Computed values

Calculations on an N atom (bonded to 2 C and Si, and to Si of the surface) of intact adsorbed SiMe3(NMe2) on low-cristobalite SiO<sub>2</sub>(101) with surface fluorine at an areal density of 4.9 nm⁻² (coverage = 0.61/nm2) with HSE06 ΔSCF on r2SCAN+rVV10 geometries (remark: not checked against measurements) yield a ΔBE(N 1s) vs. N bonded to 2 C and 1 Si in Me3SiNMe2(g) of 2.13 eV.